Computed values

Fe2Rh3Ge in No. 164; r2SCAN; density of states within about 0.4 eV of the Fermi level: 0.769 states/eV per atom; spin polarisation near the Fermi level: -57.85 %; largest spin moment on one atom: 3.307 μB